DFT results

monoclinic K₂WO₂F₄ (C2/m) was studied in DFT-r2SCAN, where its maximum zone-centre vibrational frequency of the computational cell equals 873.9 1/cm.
Within DFT-HSE06, Ba3CaFeRuO9 (P3m1) is found to have a maximum zone-centre vibrational frequency of the computational cell of 780.2 1/cm, a largest local magnetic moment (spin contribution) of 2.709 μB and an E_mix (ref. Ba₃CaRu₂O₉ and Ba₃CaFe₂O₉, both P3̄m1) of -88.30 meV per atom.